Compound & Space group & Case & Theory & Remark & ΔE_sub [eV] \\
\hline
Pb3S2Se & #139 & I on the Se site (I_Se), 1 out of 5 & r2SCAN+rVV10 & - & 0.81 \\
SnSiO4 & #4 & Ge on the Sn site (Ge_Sn), 1 out of 6 & PBEsol & doubtful & -1.01 \\
Cu3Ge & #187 & As on the Ge site (As_Ge), 1 out of 9 & PBEsol & - & 0.21 \\
corundum-type In2O3 & R-3c & Ge substituting for In, 1 in 12 & RPBE & doubtful: it includes the strain energy of another functional's geometry & 0.95 \\
In3As2Sb & #119 & Ge on the Sb site (Ge_Sb), 1 out of 5 & revPBE & doubtful: it includes the strain energy of another functional's geometry & 0.87 \\
Hf2Ti4C3N3 & #5 & B on the N site (B_N) (site 2 of 3), 1 out of 9 & PET-MAD-S 1.6 (machine-learned potential) & - & 2.92 \\
BeI2 & #15 & Cu on the Be site (Cu_Be), 1 out of 10 & optB88-vdW & doubtful: it includes the strain energy of another functional's geometry & 1.58 \\
Si7C & #146 & As on the C site (As_C), 1 out of 4 & PBE & - & -0.80 \\
LaFeSi & #129 & Co on the Fe site (Co_Fe), 1 out of 8 & PBE & - & -0.40 \\
MoWSe4 & P-6m2 & As substituting for Se (next to 3 W), 1 in 16 & rev-vdW-DF2 & doubtful: it includes the strain energy of another functional's geometry & 1.55 \\
GaAl & #39 & Cd on the Ga site (Cd_Ga), 1 out of 16 & MACE-MPA-0 (machine-learned potential) & - & 0.36 \\
beta-Si3N4 & - & O on the N site (O_N) (site 2 of 2), 1 out of 16 & PBE+D3(BJ) & doubtful: it includes the strain energy of another functional's geometry & 1.16 \\
B33 ZrNi & - & Hf on the Zr site (Hf_Zr), 1 out of 12 & optB88-vdW & doubtful: it includes the strain energy of another functional's geometry & -0.23 \\
zinc-blende BP & #216 & Se on the P site (Se_P), 1 out of 27 & PBEsol & doubtful & 2.19 \\
cristobalite-type GeO2 & #92 & Al on the Ge site (Al_Ge), 1 out of 8 & PBE & - & -0.97 \\
HfSnPtSe6 & #156 & Bi on the Sn site (Bi_Sn), 1 out of 4 & MACE-MPA-0+D3(BJ) (machine-learned potential) & - & 0.78 \\